First-principles data

Crystal	Space group	Functional	Result
Sc3PtIn3Sn2	P-62m	DFT-r2SCAN	ħω_p 3.23 eV; vF,rms 3.61 ×10⁵ m/s; ρ0 × λ 19.2 ×10⁻¹⁶ Ω m²; smallest intraband plasma frequency 2.53 eV; maximum Drude plasma frequency 3.53 eV; product of resistivity and electron mean free path along the most favourable axis 16.5 ×10⁻¹⁶ Ω m²
CsCuCmS3	Cmcm	r2SCAN+rVV10	nearest-neighbour bond length d(Cu–S) 2.29 Å; Cm–S nearest-neighbor distance 2.72 Å; nearest-neighbour bond length d(Cs–S) 3.51 Å